First-principles data

baddeleyite-type hafnia, Sr_{Hf} center by r²SCAN with HSE06 band edges (remark: a further charge may be stable) -> q_min (lowest stable charge state) -2 e
inverse spinel zinc orthostannate in P4_122, Bi_{Zn} center, on the 4c site with 4 O neighbours at a mean 1.99 Å by DD-RSH-CAM (remark: a further charge may be stable) -> q_min (lowest stable charge state) 0.00 e
2H-WSe2 in P63/mmc, Ti on W's site by DD-RSH-CAM (remark: this method missed its lab check) -> q_min (lowest stable charge state) -2 e
In4AsP3 in P-43m, interstitial B, an ordered alloy by hybrid DFT (HSE06) (remark: a lower state may be missing; this method missed its lab check) -> q_min (lowest stable charge state) 0.00 e
1T-hafnium disulphide in P-3m1, Ge_{Hf} center by hybrid DFT (HSE06) -> q_min (lowest stable charge state) -2 e
sinoite (disilicon dinitride oxide), C_{N} center by hybrid DFT (HSE06) (remark: not checked against measurements) -> q_min (lowest stable charge state) -1 e
monoclinic arsenic selenide in P2_1/c, Cu_{i} center by DD-RSH-CAM (remark: a lower state may be missing; this method missed its lab check) -> q_min (lowest stable charge state) -1 e
sellaite (magnesium fluoride), W_{Mg} center by hybrid DFT (HSE06) (remark: a charge may not be stable; a further charge may be stable) -> q_min (lowest stable charge state) -2 e
Al7BN8 in Cm, Mg_{i} center, an ordered alloy by DD-RSH-CAM (remark: a lower state may be missing; the guest may have taken a host atom's site; the carriers may be the host's own; a further charge may be stable; this method missed its lab check) -> q_min (lowest stable charge state) 0.00 e
diamond-cubic Ge in Fd-3m, Fe on Ge's site by hybrid DFT (HSE06) (remark: a further charge may be stable; a charge may not be stable; this method missed its lab check) -> q_min (lowest stable charge state) -2 e
HZO in P2_1, Cu_{Hf} center, an ordered alloy by DD-RSH-CAM (remark: a further charge may be stable; this method missed its lab check) -> q_min (lowest stable charge state) -3 e
magnesium aluminum oxide spinel in Fd-3m, N_{O} center by r²SCAN with HSE06 band edges (remark: this method missed its lab check) -> q_min (lowest stable charge state) -1 e